First-principles data

We ran r2SCAN+rVV10 on GeSb (C2/m) and found that its C46 is 9.9 GPa.
We ran DFT-r2SCAN on La4Ag2N (C2/m) and found that its C11 is 62.7 GPa, its C12 is 44.6 GPa, its C13 is 46.0 GPa, its C22 is 68.7 GPa, its C23 is 44.5 GPa and its C33 is 88.7 GPa.
We ran r2SCAN+rVV10 on C14H10N6 (P-1) and found that its C24 is -4.0 GPa, its C25 is -3.0 GPa, its C26 is 5.0 GPa, its C34 is 0.3 GPa, its C35 is 0.3 GPa and its C36 is 1.9 GPa.
When Sc2Se3 (C2/c) is calculated with DFT-r2SCAN, the C44 is 47.6 GPa, the C55 is 40.2 GPa, the C66 is 33.0 GPa, the C15 is -4.7 GPa, the C25 is 11.4 GPa and the C35 is 0.5 GPa.
We ran DFT-r2SCAN on ordered AuAlSe1.5S0.5 (C2) and found that its C11 is 48.2 GPa, its C12 is 31.4 GPa, its C13 is 13.7 GPa, its C22 is 62.7 GPa, its C23 is 20.5 GPa and its C33 is 59.6 GPa.
When HfNbCr (Imma) is calculated with DFT-r2SCAN, the C44 is 49.2 GPa, the C55 is 40.0 GPa and the C66 is 58.3 GPa.
We ran r2SCAN+rVV10 on Ca6Sb3O2 (I4/mmm) and found that its C11 is 73.6 GPa, its C12 is 54.6 GPa, its C13 is 32.9 GPa, its C33 is 93.7 GPa, its C44 is 23.5 GPa and its C66 is 48.6 GPa.
We ran DFT-r2SCAN on gordonite (MgAl2(PO4)2(OH)2·8H2O) and found that its C11 is 149 GPa, its C12 is 39.6 GPa, its C13 is 37.5 GPa, its C22 is 133 GPa, its C23 is 22.0 GPa and its C33 is 109 GPa.
We ran DFT-r2SCAN on TaCuGe (Pnma) and found that its C44 is 93.9 GPa, its C55 is 76.2 GPa and its C66 is 104 GPa.
When LuCuS2 (P3m1) is calculated with DFT-r2SCAN, the C11 is 153 GPa, the C12 is 51.9 GPa, the C13 is 48.5 GPa, the C33 is 153 GPa, the C44 is 28.7 GPa and the C14 is 8.8 GPa.
When Nb5Ir4Pt (P4/mmm) is calculated with DFT-r2SCAN, the C11 is 451 GPa, the C12 is 147 GPa, the C13 is 190 GPa, the C33 is 467 GPa, the C44 is 139 GPa and the C66 is 48.7 GPa.
When Zn2NiV3O8 (C2) is calculated with r2SCAN+U, the C44 is 60.3 GPa, the C55 is 54.1 GPa, the C66 is 48.1 GPa, the C15 is -18.4 GPa, the C25 is 12.3 GPa and the C35 is -1.6 GPa.
When Rb6Sn5I6F10 (C2/m) is calculated with r2SCAN+rVV10, the C11 is 26.5 GPa, the C12 is 17.0 GPa, the C13 is 14.8 GPa, the C22 is 37.5 GPa, the C23 is 9.9 GPa and the C33 is 28.5 GPa.
When TiIrBi (F-43m) is calculated with DFT-r2SCAN, the C11 is 224 GPa, the C12 is 115 GPa and the C44 is 50.1 GPa.
We ran DFT-r2SCAN on Zr6InGa (Pm-3) and found that its C11 is 193 GPa, its C12 is 56.8 GPa and its C44 is 46.5 GPa.
When NbRu3Ge2 (P4/mmm) is calculated with DFT-r2SCAN, the C11 is 356 GPa, the C12 is 165 GPa, the C13 is 198 GPa, the C33 is 348 GPa, the C44 is 62.7 GPa and the C66 is 87.4 GPa.